Calculated properties

DFT (r2SCAN) run on (101)-oriented ScPd5Zn4 surface [P4/mmm], 9.3 Å film finished: mean nearest-neighbor separation = 2.581 Å, distance between the top and bottom atomic planes of the slab = 8.603 Å, minimum distance between any two atoms = 2.501 Å
optB88-vdW run on Ti2VSe6 [C2/m], sheet, 1 layer finished: magnetic moment per atom = 0.14 μB/atom
DFT (r2SCAN) run on (110)-oriented HfPdAgIn surface [F-43m], 11.6 Å film finished: mean nearest-neighbor separation = 2.751 Å, distance between the top and bottom atomic planes of the slab = 10.47 Å, minimum distance between any two atoms = 2.617 Å
r²SCAN+rVV10 run on CoI3 [C2/m], sheet, 1 layer finished: VBM depth below vacuum = 5.75 eV
SG4 run on In4S2Se3Te [Pm], sheet, 2 layers finished: calculated bandgap energy = 0.00 eV
PBEsol+DMFT run on Ba3NiO4 [R-3c], Co_Ni, 1 in 4 finished: largest persistent d-electron local moment in the paramagnet = 2.838 μ_B, largest instantaneous d-shell magnetic moment = 2.889 μ_B
SCAN run on La4Rh [I4_1/amd] finished: DOS within ~0.4 eV of E_F = 1.149 states/eV per atom
MS-B86bl run on WMo9Ge4Si2 [P1], neutral Mo vacancy (site 5 of 8), 32-atom cell, from the pure elements (remark: doubtful: it includes the strain energy of another functional's geometry) finished: E_form = 1.65 eV
hybrid DFT (HSE06) run on Ga3Al2P5 [Imm2], (100) surface, 7.7 Å film finished: surface energy = 0.91 J/m²
SCAN run on B1 aluminum nitride finished: calculated largest spacing between adjacent energy levels near the Fermi level = 5.461 eV, calculated E_LUMO − E_HOMO = 5.461 eV; vs measured: AlN (wurtzite, P63mc): band gap 6.2 eV (298 K)
LDA+U run on wakefieldite (yttrium orthovanadate), Ru_V, 1 in 6 finished: M_tot per cell = 1 μ_B, maximum site-projected spin moment = 0.571 μ_B
r²SCAN+rVV10 run on La2AuCu2 [P4/mbm], Cd substituting for Cu, 1 in 12 finished: DOS within ~0.4 eV of E_F = 0.774 states/eV per atom
MS0 run on (11-20)-oriented IrRh2Pt surface [R-3m], 5.4 Å film (remark: doubtful: it includes the strain energy of another functional's geometry) finished: surface energy = 2.89 J/m²
DFT (r2SCAN) run on FePt3 [P4/mmm], Cr_Fe, 1 in 8 finished: DOS within ~0.4 eV of E_F = 0.761 states/eV per atom, spin polarisation in the vicinity of the Fermi level = -11.27 %, M_tot per cell = 2.112 μ_B, maximum site-projected spin moment = 3.539 μ_B
PBEsol+D3(BJ) run on Al7As4Sb3 [Imm2], V_Al^0 (site 1 of 4), 28-atom cell (remark: doubtful) finished: M_tot per cell = 0.267 μ_B, maximum site-projected spin moment = 0.040 μ_B
DFT (r2SCAN) run on Pt3Ni4 [Immm] finished: magnetic moment per atom = 0.65 μB/atom
MACE-MPA-0 (machine-learned potential) run on (100)-oriented HfZrAg surface [I4mm], 4.8 Å film finished: surface energy = 1.61 J/m²
DFT (r2SCAN) run on (110)-oriented Rh2ZnB surface [Cmcm], 13.9 Å film finished: surface energy = 2.15 J/m²
DFT (PBEsol) run on Sc2MnTiO6 [R3] finished: calculated largest spacing between adjacent energy levels near the Fermi level = 1.082 eV, calculated E_LUMO − E_HOMO = 1.082 eV
hybrid DFT (HSE06) run on (110)-oriented Ta2Ru surface [P4/mmm], 9.0 Å film finished: DOS within ~0.2 eV of E_F = 0.732 states/eV per atom
DFT (r2SCAN) run on Cd3Se2Te [Imm2], P substituting for Se, 1 in 10 finished: substitutional energy = 2.21 eV
hybrid DFT (HSE06) run on (11-20)-oriented HfZr2N surface [R-3m], 9.6 Å film (remark: doubtful: it includes the strain energy of another functional's geometry) finished: surface energy = 2.03 J/m²
DFT (PBEsol) run on ZrCoZn4 [Pmma] finished: DOS within ~0.4 eV of E_F = 0.507 states/eV per atom
DFT (r2SCAN) run on (100)-oriented Li4IrO5 surface [I4/m], 9.9 Å film (remark: doubtful: the cell's symmetry or starting geometry may have kept it from a lower structure) finished: surface energy = 1.77 J/m²
r²SCAN+SOC run on Nb3As2P [Imm2], V_Nb^0 (site 2 of 4), 36-atom cell finished: DOS within ~0.4 eV of E_F = 0.429 states/eV per atom
HSEsol run on LiPrGe [P-62m] finished: magnetic moment per atom = 0.67 μB/atom
hybrid DFT (HSE06) run on (11-20)-oriented Ir3Co surface [P-6m2], 6.7 Å film (remark: doubtful) finished: E_vac − E_F = 4.64 eV
PBEsol+DMFT run on MnNi14Sn [P4/mmm] finished: largest persistent d-electron local moment in the paramagnet = 3.569 μ_B, largest instantaneous d-shell magnetic moment = 3.731 μ_B
DFT (PBEsol) run on (001)-oriented Nb10Mo surface [C2/m], 12.3 Å film finished: E_vac − E_F = 3.86 eV
hybrid DFT (HSE06) run on TiMoPd6 [Pmm2], V_Pd^0 (site 3 of 4), 32-atom cell finished: DOS within ~0.4 eV of E_F = 0.498 states/eV per atom
r²SCAN+SOC run on Sc5TiAs6 [C2/m], neutral As interstitial, 36-atom cell finished: DOS within ~0.4 eV of E_F = 0.344 states/eV per atom
hybrid DFT (HSE06) run on ordered Sn0.0625Ge0.125Si0.8125 [P-42m], O_i^0, 32-atom cell finished: calculated largest spacing between adjacent energy levels near the Fermi level = 0.988 eV, calculated E_LUMO − E_HOMO = 0.988 eV